O vacancy with added 2 H near the interface of SiO2 on the polar faces of 4H-SiC, depth 3.1 Å in a-SiO2 from interface 1, on Si-face 4H-SiC (0001)
functional: DFT (r2SCAN)
remark: one site in one model; one charge is only metastable; the passivant doesn't stay bonded at the defect; the same calculation in HSE06 missed its lab check
transition level above valence band of 4H-SiC (+4/+3): -0.29 eV
transition level above valence band of 4H-SiC (+4/+2): -1.68 eV
transition level above valence band of 4H-SiC (+3/+2): -3.06 eV